{"formula": "monoclinic Fe1 Ge2 Mn1", "sg": "#4", "case": "(0 0 1) face, 4.7 Å thick layer", "xc": "DFT (PBE)", "surface energy [J/m2]": 1.08}
{"formula": "FeB-type HfSi", "sg": "#62", "case": "(0 0 1) face, 10.5 Å thick layer", "xc": "revPBE", "remark": "doubtful: it includes the strain energy of another functional's geometry", "surface energy [J/m2]": 2.19}
{"formula": "tetragonal As2 Ba1 Co1 Ni1", "sg": "#119", "case": "(1 0 0) face, 6.1 Å thick layer", "xc": "PET-OMat-S (machine-learned potential)", "surface energy [J/m2]": 0.71}
{"formula": "rutile TiO2", "case": "(1 0 0) face, 4.6 Å thick layer", "experiment": "TiO2 (rutile, P42/mnm): mean surface energy = 2.2 J/m² (anhydrous surface)", "xc": "MACE-MPA-0 (machine-learned potential)", "surface energy [J/m2]": 0.57}
{"formula": "ZnSnN2", "sg": "P3m1", "case": "(11-20) surface, 6.8 Å film", "xc": "RPBE", "remark": "doubtful: it includes the strain energy of another functional's geometry", "surface energy [J/m2]": 1.10}
{"formula": "TiSi", "sg": "Cmmm", "case": "(010) surface, 8.4 Å film", "xc": "PET-OMAD-S (machine-learned potential)", "surface energy [J/m2]": 1.27}
{"formula": "cristobalite-type GeO2", "sg": "#92", "case": "(0 0 1) face, 7.3 Å thick layer", "xc": "DFT-LDA", "surface energy [J/m2]": 1.79}
{"formula": "tetragonal WSi2", "case": "(1 0 1) face, 9.0 Å thick layer", "xc": "DFT (PBE)", "surface energy [J/m2]": 2.13}
{"formula": "monoclinic Ge2 Hf1 Si2 Ti1", "sg": "#5", "case": "(1 0 0) face, 4.4 Å thick layer", "xc": "DFT (PBEsol)", "remark": "doubtful: it includes the strain energy of another functional's geometry", "surface energy [J/m2]": 1.52}
{"formula": "cubic AlP", "case": "(1 1 0) face, 11.7 Å thick layer", "xc": "DFT-LDA", "remark": "doubtful: it includes the strain energy of another functional's geometry", "surface energy [J/m2]": 1.11}
{"formula": "orthorhombic ordered Hf0.5Ti0.5Si", "sg": "#26", "case": "(0 1 0) face, 5.1 Å thick layer", "xc": "PET-OMat-S (machine-learned potential)", "surface energy [J/m2]": 2.22}
{"formula": "tetragonal MoSi2", "case": "(1 1 0) face, 9.0 Å thick layer", "xc": "DFT (PBE)", "remark": "doubtful: it includes the strain energy of another functional's geometry", "surface energy [J/m2]": 2.15}
{"formula": "trigonal Al3 Co1 Ni2", "sg": "#164", "case": "(10-10) face, 14.0 Å thick layer", "xc": "DFT (PBE)", "remark": "doubtful: it includes the strain energy of another functional's geometry", "surface energy [J/m2]": 1.96}
{"formula": "cubic Pt", "sg": "#225", "case": "(1 1 0) face, 4.2 Å thick layer", "experiment": "Pt (Fm-3m): mean surface energy = 2.28 J/m² (at the melting point)", "xc": "r2SCAN meta-GGA", "remark": "doubtful: it includes the strain energy of another functional's geometry", "surface energy [J/m2]": 2.20}
{"formula": "orthorhombic Cu2GeSe3", "sg": "Imm2", "case": "(100) surface, 8.1 Å film", "xc": "PBE+D3(BJ)", "remark": "doubtful: it includes the strain energy of another functional's geometry", "surface energy [J/m2]": 0.53}
{"formula": "galena (PbS)", "sg": "Fm-3m", "case": "(001) surface, 12.0 Å film", "xc": "DFT (PBE)", "surface energy [J/m2]": 0.15}